DFT results

Compound	System	Theory	Remark	Core-level Ga 2p3/2 binding energy (from the vacuum level of the adsorbate-free surface, calibrated to one measured line) [eV]
pristine (010) facet of β-phase Ga₂O₃	surface Ga atom (bonded to 4 O; 0.1 Å below the adsorbate-free surface's top heavy atom; one of 2 alike) beside reacted B2H6 (split into B2H5 (on O) and H (on Ga)), coverage 0.73 per nm²	PBEsol ΔSCF on r2SCAN+rVV10 geometries	its lab check passed, but had no case like this; the surface is metastable, as it has a lower form; its calibration, in a metal, may not carry over; other products may be lower	1123.04
pristine (0001) facet of β-phase Si₃N₄	Ga atom (bonded to 2 C, and to N of the surface) of intact adsorbed GaEt3, coverage 0.67 per nm²	r2SCAN ΔSCF on r2SCAN+rVV10 geometries	its lab check passed, but had no case like this; the surface is metastable, as it has a lower form; partly dissociated, with a bond stretched by over 18%; its calibration, in a metal, may not carry over; at best metastable, as a reacted form is lower	1123.31
bare (110) face of GaAs	surface Ga atom (bonded to 3 As, and to N of the adsorbate; 0.3 Å below the adsorbate-free surface's top heavy atom; one of 2 alike) beside intact adsorbed Hf(NMe2)4, coverage 0.74 per nm²	PBEsol ΔSCF on r2SCAN+rVV10 geometries	its lab check passed, but had no case like this; its calibration, in a metal, may not carry over	1121.65
hydroxylated wurtzite ZnO(0001), with 5.6 bridging OH per nm²	Ga atom (in C4H12GaN2; bonded to 2 N, and to 2 O of the surface) of the adsorbed product of the step O-H* + Ga(NMe2)3 → O-Ga(NMe2)2* + HNMe2, coverage 0.92 per nm²	PBEsol ΔSCF on r2SCAN+rVV10 geometries	its lab check passed, but had no case like this; the slab has an unscreened polarization field; the slab's own field lowers the top's lines by roughly 0.2 eV against the substrate's; its calibration, in a metal, may not carry over; the product may have lower forms	1119.58